Calculated properties

[r2SCAN+rVV10] Hf0.75Zr0.25Se3 (P2_1/m), chemically disordered alloy: E_mix = 0.0 meV per atom, mixing enthalpy interaction parameter = 0.000 eV per shared site, crystallographic density Dx = 6.88 g cm⁻³, relative volume deviation from Vegard's law = 0.1 %